DFT results

- TiNb3B4 [No. 25], Ga(B) defect (site 4 of 4), sublattice concentration 1/16: PBEsol substitutional energy 2.20 eV
- Fe4Pd5 [I4/mmm], (100) surface, 8.0 Å film: HSE12 (remark: doubtful: it includes the strain energy of another functional's geometry) E_surf 1.55 J m-2